With DFT-r2SCAN, we obtain for orthorhombic AuZnGa2 in Cmcm, No. 63 an electronic density of states near the Fermi level (within about 0.2 eV) of 0.253 states/eV per atom.
Calculations on tetragonal Ba2MgZnN in P4/mmm, No. 123 with DFT-PBEsol yield an electronic density of states near the Fermi level (within about 0.2 eV) of 0.640 states/eV per atom, a G_Hill of 23.76 GPa, a polycrystalline Young's modulus (Hill) of 59.49 GPa, a single-crystal elastic constant C11 of 76.16 GPa, a single-crystal elastic constant C12 of 15.59 GPa and a single-crystal elastic constant C13 of 20.68 GPa.
Calculations on tetragonal CoPt7 in I4/mmm, No. 139 (biaxial ε_∥ = +1.6%, (001) plane) with AM05 yield an electronic density of states near the Fermi level (within about 0.2 eV) of 1.431 states/eV per atom, a spin polarisation in the vicinity of the Fermi level of -24.79 % and a maximum local spin moment of 1.994 Bohr magnetons.
With DFT-PBEsol, we obtain for tetragonal TiTa7 in P4/mmm, No. 123 (ε_[001] = +2%, uniaxial) an electronic density of states near the Fermi level (within about 0.2 eV) of 1.546 states/eV per atom, an energy difference ΔE with respect to the unstrained lattice of 2.611 meV/atom and an axial stress under uniaxial loading (tensile positive) of 2.300 GPa.